| formula | space group | system | theory | remark | result |
|---|---|---|---|---|---|
| monoclinic GaIn7P6Sb2 | Cm, no. 8 | Al dopant on an In site (AlIn) (site 4 of 5), site fraction 1/14 | PET-OMat-S (machine-learned potential) | - | substitution energy -0.53 eV |
| monoclinic Al2GaIn3Mn6 | Cm, no. 8 | - | PBEsol | - | net moment 1.27 μB per atom |
| CuAg3Hg2Si2Se4Te4 | C2 | - | r²SCAN | - | density 6.252 g/cm³; mean distance to the nearest neighbour 2.495 Å; lattice constant a 8.795 Å; lattice constant b 11.46 Å; lattice constant c 8.810 Å; β of the conventional cell 91.23 ° |
| Ni2Si | Pmmn | - | HSE06 | - | density of states within about 0.2 eV of the Fermi level 0.234 states/eV per atom |
| Mo12RhPb3 | Fm-3 | - | MACE-MPA-0 (machine-learned potential) | - | shear modulus (Hill average) 77.74 GPa; Young's modulus (Hill average) 210.6 GPa; highest zone-centre vibration of the computed cell 213.9 cm⁻¹; energy of mixing from Mo3Rh and Mo3Pb in the Pm-3n structure -19.68 meV/atom; Poisson's ratio (Hill average) 0.354; longitudinal speed of sound in a polycrystal 5.444 km/s |
| tetragonal Pd6VTa | P4/mmm, no. 123 | Zr dopant on a Ta site (Zr_Ta), site fraction 1/4 | HSE06 | doubtful: the average over energy may be far from the value at the Fermi level itself, and can even change the other way | spin polarisation near the Fermi level 47.82 % |
| tetragonal Al6Ni3Co2Rh | P4/mmm, no. 123 | neutral vacant Co site (VCo), supercell size: 48 atoms | PBEsol | - | density of states within about 0.4 eV of the Fermi level 0.475 states/eV per atom; spin polarisation near the Fermi level 2.88 %; net spin moment of the cell 2.189 μB; largest spin moment on one atom 0.417 μB |
| orthorhombic Zr3Hf3CN5 | Pmm2, no. 25 | neutral O interstitial (O_i), 24-site supercell, all Δμ = 0 relative to the elemental phases | AM05 | doubtful: it includes the strain energy of another functional's geometry | defect formation energy -0.13 eV |